{"formula": "B2F8LiNa", "sg": "C2/m", "xc": "r²SCAN", "average volume per atom [A^3/atom]": 11.2}
{"formula": "RhTl", "sg": "P63/mmc", "case": "no spin", "xc": "r²SCAN", "crystal density [g/cm^3]": 12.46, "E_coh per atom [eV/atom]": 3.58, "DOS at the Fermi level [per eV per atom]": 0.63}